| formula | system | method | remark | ΔE_rxn of the conversion [eV] |
|---|---|---|---|---|
| bare rutile SnO2(110) | reaction Sn* + TaF5(g) → [1 Ta in Sn's place, with 1 F adsorbed]* + SnF4(g) at a top Sn atom (originally bonded to 5 O), 1.29 nm² cell | ωB97M-V//r²SCAN+rVV10 | not checked against measurements; sensitive to the slab's thickness | 0.94 |